First-principles data

borophosphosilicate glass with three B and two P to 14 Si (modelled as Si28B6P4O75), one NH3 molecule, at one cell's bottleneck, in a ring of 8 Si, 3 B, 1 P and 12 O atoms, centred 2.08 Å from the nearest atom of the undisturbed glass, closest contact H to O 1.91 Å / rev-vdW-DF2 on r2SCAN+rVV10 geometries (remark: not checked against measurements; the glass is a bond-switching model; a lower path may be missing) / permeation activation energy E<sub>P</sub> (maximum along the most favorable pathway through the glass, measured from the free gas) 0.66 eV
the reaction CH2N* → CH2* + N* on Co/Si-terminated CoSi(100) / optB88-vdW//rev-vdW-DF2 (remark: the same calculation in rev-vdW-DF2 missed its lab check) / forward barrier E<sub>a</sub>,fwd, referenced to the adsorbed reactant 1.40 eV
amorphous-phase In<sub>2</sub>O<sub>3</sub>, O atom (bonded to 4 In at 2.12 to 2.22 Å), defect-free, quenched sample 2 / r2SCAN (remark: such values missed their lab check; a learned potential made the glass) / C_Q (e²qQ/h) of ¹⁷O -2.11 MHz / electric field gradient asymmetry parameter 0.34
amorphous Si3N4 with 4.3 NH2 and 4.3 NH per nm², reaction N-H* + Hf(NMe2)4 → N-Hf(NMe2)3* + HNMe2 (Hf(NMe2)4 = tetrakis(dimethylamido)hafnium), 1.16 nm² cell, gas at 10 Pa / transition-state theory on rev-vdW-DF2//r2SCAN+rVV10 (remark: this method missed its lab check on sticking probabilities; crowded by its periodic images; its edge-sharing tetrahedra may be unusually reactive; one patch of a glass that a learned potential made; the slab has a lower form) / base-10 logarithm of the reactive sticking coefficient, 250 °C -4.9
Ge-substituted Pca2₁ ZrO<sub>2</sub>, 6.25% of cation sites, (001) film at -2% biaxial strain, one quasi-random Zr30Ge2O64 cell, single domain, axis 1 the long one and 3 along the polarization as counted from fluorite / r2SCAN+rVV10 (remark: not checked against measurements) / 33 component of the piezoelectric stress tensor e -1.31 C/m² / 31 component of the piezoelectric stress tensor e -1.47 C/m² / 32 component of the piezoelectric stress tensor e -2.35 C/m² / 15 component of the piezoelectric stress tensor e -0.15 C/m² / 24 component of the piezoelectric stress tensor e 0.94 C/m²
Nb,N-codoped polar orthorhombic HfO<sub>2</sub> (Pca2₁) with Nb on 12.5% of cation sites and N on 6.25% of anion sites, stress-free, one quasi-random Hf28Nb4O60N4 cell / r2SCAN+rVV10 / effective coordination number of Nb 6.5 / d<sub>mean</sub>(Nb), bond length 2.070 angstrom / effective coordination number of Hf 6.8 / d<sub>mean</sub>(Hf), bond length 2.132 angstrom / effective coordination number of O 3.4 / d<sub>mean</sub>(O), bond length 2.124 angstrom
interstitial Cl in amorphous In-Zn oxide (In:Zn = 1:2), Fermi level at the conduction band minimum, against ½Cl2 / HSE06 (relaxed in HSE06) (remark: a learned potential made the glass; not checked against measurements) / SD of E<sub>form</sub> over sites (charge state -1) 0.26 eV
hydrogen-terminated silicon (100)-(2×1) with one hydrogen atom at each end of every dimer, band of the antisymmetric C-H stretch of CH3 bonded to C (2 modes per cell) at the reacting site after the step Si-H* + Si(nPr)(OMe)3 → Si-Si(nPr)(OMe)2* + MeOH, 1.2 nm² cell / r2SCAN+rVV10 (remark: not checked against measurements; this method's intensities are noisy on Si and Ge, and weak ones by twofold or more; the product may have lower forms) / integrated IR absorption intensity per cell, polarised along the surface normal 19 km/mol
freestanding (101)-oriented tetragonal HfO<sub>2</sub> (P42/nmc) thin film with a thickness of 2 cation layers, indexed on a 3.6 × 3.6 × 5.2 Å cell, with 4 H2O taken up on each face per 45 Å² cell / HSE06 on r2SCAN+rVV10 geometries (remark: not checked against measurements; it may have no barrier to the lower form; sensitive to the arrangement of H; only metastable; the k-mesh can miss a band edge) / IP (average of both sides) 6.66 eV / electron affinity averaged over both surfaces 1.02 eV / theoretical VBM–CBM gap (counting any surface states) 5.64 eV
P-doped 2H-MoTe<sub>2</sub> (P63/mmc, 6.25% of Te sites substituted, 1.6×10²¹ cm⁻³), bulk layered crystal, periodic array of neutral dopants, at the undoped r2SCAN+rVV10 lattice, no spin-orbit coupling / TASK on r2SCAN+rVV10 geometries (remark: not checked against measurements; its carriers are neither clearly free nor bound; the valence band edge is ill-defined) / theoretical mean energy of the in-gap dopant band (VBM = 0) 0.15 eV / theoretical energy of the in-gap impurity band bottom with respect to the valence band edge -0.22 eV / theoretical upper edge of the dopant-induced band in the gap with respect to the valence-band maximum 0.65 eV / in-gap impurity band filling 50 % / fraction of the in-gap impurity band localized on P 14 % / fraction of the in-gap impurity band localized on the nearest neighbors of P 48 %
bare TiN(100), reaction [CH3O]* + Hf(NMe2)4 → NMe2* + [CH3O]Hf(NMe2)3 (Hf(NMe2)4 = tetrakis(dimethylamido)hafnium) at a full inhibitor layer of trimethoxy(propyl)silane (bound by Si(nPr)(OMe)3 → SiC5H13O2* + CH3O*; 1.7 per nm²), less one molecule per cell,, 1.78 nm² cell, gas at 10 Pa / transition-state theory on r2SCAN+rVV10 (remark: not checked against measurements; from a constrained structure, not a true saddle; its electronic state is in doubt; the constraint may raise the top; the products lie above the transition state; with estimated vibrations) / Arrhenius E<sub>a</sub> of the reaction from the adsorbed state at 250 °C 0.23 eV / log10 of the frequency factor for reaction of the adsorbed molecule in s⁻¹ at 250 °C 7.8 / lg(k/s⁻¹) for the reaction starting from the adsorbed state, 250 °C 5.6 / base-10 logarithm of the reactive sticking coefficient, 250 °C -4.0
Rh(acac)3/Rh(211), acac: acetylacetonate / rev-vdW-DF2 (remark: this method missed its lab check) / adsorbate binding energy (negative = attractive) -2.83 eV / E<sub>f</sub> (vs. Rh(s), CH<sub>4</sub>(g), H<sub>2</sub>O(g), H<sub>2</sub>(g)) 13.89 eV
gas-phase reaction ReO<sub>2</sub>Cl⁻ → ReOCl + O⁻ / ωB97M-V//ωB97X-D3(BJ) (remark: not checked against measurements) / dissociation energy D_0 7.65 eV
fcc Cu(111) / Pd3Si-terminated Fe2P-type Pd2Si(0001) junction, listed from the bottom up, matched at 7:1 surface cells, strained by up to 1.7%, each crystal's close-packed rows turned from the last one's by 10° / PBEsol (remark: the same calculation in r2SCAN missed its lab check; an idealized interface) / interfacial work of adhesion, Pd<sub>2</sub>Si overlayer on Cu 2.61 J m-2
ZrO<sub>2</sub> with the monoclinic P21/c crystal structure, clamped to the polar phase's (111) plane at -3% biaxial strain, in its own lowest orientation / r2SCAN+rVV10 (remark: not checked against measurements) / total energy relative to the ferroelectric orthorhombic (Pca2_1) film 10.6 meV per formula unit
aqueous [CrO3F2]²⁻, trigonal bipyramidal, singlet / ωB97M-V/SMD//B3LYP-D4 with no outer waters / WBO(Cr–F) 0.35 / Cr–oxo Wiberg bond index 1.55
clean Si<sub>0.5</sub>Ge<sub>0.5</sub>(100) with the p(2×2) buckled-dimer reconstruction, recoil ejection of Si from the surface, kick 25° from the outward normal at a random open azimuth to the Si atom, which has 3 Si-Ge bonds to the surface and lies 0.88 Å below the highest atom, 1.22 nm² cell at 0 K, one trajectory after a recoil of 6.818 eV / r2SCAN molecular dynamics / peak restoring force on Si 2.37 eV/Å / height gained by the silicon atom at the force maximum 1.96 angstrom / trajectory angle to the surface normal upon detachment of the silicon 48 degrees / in-plane E<sub>k</sub> of the Si recoil as it escapes the surface 0.42 eV / E<sub>k</sub>(slab) when the Si gets clear of the surface 0.37 eV / maximum slab-atom displacement d<sub>max</sub> as the Si clears the surface 0.51 angstrom
interstitial H in amorphous In-Zn oxide (In:Zn = 5:1), 174-atom sample no. 7, Fermi level at the conduction band minimum, against ½H2 / DD-PBE0 (remark: a learned potential made the glass; the activation energy is too high, to judge by measurements) / E<sub>f</sub> + E<sub>m</sub> (lowest formation energy, long-range migration barrier), q = +1 0.02 eV
coherent rutile TiO<sub>2</sub>/GeO<sub>2</sub> multilayer with periodic (001) stacking, 7 and 1 cation planes in turn, stress-free, space group C2/m, the ideal rutile cell's axes a ≤ b / LDA (remark: the same calculation in r2SCAN+rVV10 missed its lab check; undoped rutile TiO2 comes out much too soft) / frequency of the soft mode polarized along a 60 1/cm / frequency of the b-polarised soft phonon 60 1/cm / soft-mode wavenumber along c 109 1/cm / a-axis soft-mode contribution normalized to the a-axis ionic dielectric constant 0.16 / b-axis soft-mode contribution normalized to the b-axis ionic dielectric constant 0.16 / Δε<sub>soft</sub>/ε<sub>ion</sub> along c 0.48
COH on Si-terminated Mo<sub>3</sub>Si(110) / optB88-vdW//rev-vdW-DF2 (remark: the same calculation in rev-vdW-DF2 missed its lab check) / formation energy relative to CH<sub>4</sub>(g), H<sub>2</sub>O(g) and H<sub>2</sub>(g) 2.05 eV
clean Ru(0001), ordered monolayer of the phosphonic acid C4H11O3P (R-PO(OH)2 → RPO3H* + ½ H2, R = butyl), 4.54 molecules per nm², 2 per cell / optB88-vdW on rev-vdW-DF2 geometries (remark: not checked against measurements; noisy by about 0.05 eV) / work function of the surface without the monolayer 5.32 eV
(0001)-oriented α-quartz (SiO<sub>2</sub>) with 9.7 × 10¹⁴ geminal surface hydroxyls per cm², etch step (*O)2SiF2 + CHF3(g) → (*O)SiF3 + *OCHF2 (CHF3 breaking the Si-O back bond), 1.44 nm² cell / HSE06-D3(BJ)//r2SCAN+rVV10 with a ωB97M-V cluster correction (remark: r2SCAN+rVV10 missed its lab check on barriers) / activation barrier relative to the adsorbed reactants 3.12 eV / energy of the transition state with respect to the infinitely separated reactants 2.82 eV / energy barrier for the reverse reaction 1.23 eV
freestanding monolayer h-BN with CO at the N site / r2SCAN+rVV10 (remark: depends on the cell's size; not checked against measurements) / formation energy when neutral (from graphite, O2 gas and N2 gas) 3.14 eV
gaseous WBr, name: tungsten monobromide / ωB97M-V//ωB97X-D3(BJ) / E(cation, optimized) − E(cation, neutral geometry) -0.15 eV
(0001)-oriented 4H-SiC with all top-layer Si atoms capped 1:1 by H, Si atom (in C3H9Si; bonded to 3 C, and to Si of the surface) of the adsorbed product of the step Si-H* + SiMe3(NMe2) → Si-SiMe3* + HNMe2, coverage 1.02 per nm² / PBEsol ΔSCF on r2SCAN+rVV10 geometries (remark: its lab check passed, but had no case like this; the product may have lower forms) / binding energy E<sub>b</sub> of the silicon 2p3/2 level with respect to the vacuum level of the surface without adsorbates (calibrated to one measured line) 104.92 eV / Si 2p3/2 relative binding energy (substrate line set to zero) -0.66 eV
a-Ga-Zn-O (cation ratio Ga:Zn = 1:5), Ga atom (neighbours O at 1.78, 1.89, 1.89 and 1.90 Å; nearest metal Zn at 2.79 Å; 4.5 Å from the defect) at an O vacancy holding one H (charge 0; as H on metal; the missing O was bonded to 5 Zn; nearest metals Zn at 2.0 Å, Zn at 2.2 Å, Zn at 2.2 Å, Zn at 2.4 Å and Zn at 2.4 Å) / HSE06 on r2SCAN geometries (remark: a learned potential made the glass; it may ionize in a larger cell; this form is never the stable one in HSE06) / site-projected s spin magnetisation (PAW sphere) 0.007 electrons / l = 1 projected spin population in the atom's PAW augmentation sphere 0.007 electrons / d-orbital spin population in the atom's PAW sphere 0.000 electrons
rock-salt MgO with 1 Be for Mg in 16 formula units, (001) film at +1% biaxial strain, space group Cm, pseudocubic axes a ≤ b / r2SCAN+rVV10 (remark: not checked against measurements) / unit-cell dimension a 4.216 angstrom / unit-cell edge length b 4.216 angstrom / c-axis length 4.150 angstrom / volume per f.u. 18.44 Å³ / maximum absolute deviation of the lattice angles α, β, γ from 90° 0.2 degrees
gaseous ScBr3, 10 Pa in 100 Pa of N2 / CCSD(T)//PBE0-D3(BJ) (remark: not checked against measurements) / log10 of the equilibrium monomer fraction at 100 °C, per formula unit -8.2 / log10 of the equilibrium monomer fraction at 200 °C, per formula unit -5.0 / log10 of the equilibrium monomer fraction at 300 °C, per formula unit -3.0 / log10 of the equilibrium monomer fraction at 400 °C, per formula unit -1.5
an O vacancy holding one H in amorphous InGaZnO4 of low density (4.75 g/cm³), Fermi level at the conduction band minimum, against ½O2 and ½H2 / HSE06 (remark: a learned potential made the glass; not checked against measurements; some of its traps are shallow in r2SCAN, and may ionise in a larger cell) / SD of E<sub>form</sub> over sites (charge state -1) 0.52 eV
amorphous In-Ga-Zn-O (In:Ga:Zn = 2:2:1), O atom (of a hydroxyl; neighbours Ga at 1.96 Å (which has 5 O), In at 2.37 Å (5 O), In at 2.40 Å (6 O); H at 0.976 Å; 0.98 Å from the defect) at interstitial H (charge +1; as a hydroxyl; nearest metals Ga at 2.4 Å, In at 2.6 Å, In at 2.7 Å, In at 3.0 Å and Ga at 3.3 Å), 1 eV broadening, energy scale calibrated to ZnO's measured peak / r2SCAN with a full core hole (remark: not checked against measurements; a learned potential made the glass; includes a lasting rearrangement of the glass) / σ<sub>peak</sub> (O K-edge absorption, 1st of 3 peaks) 1.92 Mb / oxygen K-edge photoabsorption cross section at peak 2 of 3 0.68 Mb / O K-edge XANES peak cross-section (peak 3 of 3) 0.50 Mb
monoclinic Ga<sub>2</sub>O<sub>3</sub>, Ti incorporated on the Ga sublattice, on the 4i site with 6 O neighbours at a mean 2.00 Å / HSE06 (remark: a further charge may be stable; this method missed its lab check) / maximum stable charge state, q<sub>max</sub> 1 e / lowest stable charge state q 0.00 e
reaction in water in which HO<sub>2</sub>⁻ retains its O–O bond while cleaving the Si–O bond of a SiF<sub>3</sub>-OSiH<sub>3</sub> cluster used to model SiO<sub>2</sub>, 3 further explicit waters, etchant at 1 mol/L, associative path / PBE0-D3(BJ)/SMD//B3LYP-D4 (remark: this method missed its lab check; the change with temperature is unreliable) / lg(k/s⁻¹) per bond from Eyring theory at 80 °C and c(etchant) = 1 mol/L 3.6